1. CoMn$_3$(110) slab in Fm$\bar{3}$m, 7.9 Å thick layer: r²SCAN mean nearest-neighbour (NN) spacing 2.548 Å, slab thickness between the outermost nuclei 6.937 Å, closest atom–atom distance 2.522 Å
2. Hf3Ga3AlTl5 in F222: LDA (remark: doubtful: it includes the strain energy of another functional's geometry) E$_f$ -0.03 eV atom⁻¹
3. lanthanum(III) tungstate in C2/c: r²SCAN strong-absorption onset (α = 10 μm⁻¹) 4.490 eV, reflectance R at λ = 589 nm 13.12 %, n(589 nm) 2.136, imaginary part of the refractive index at 589 nm 0.000, n(193 nm) 2.021, imaginary part of the refractive index at 193 nm 1.158
4. NbC in P63/mmc: r²SCAN lattice parameter a 3.150 Å, c lattice constant 15.68 Å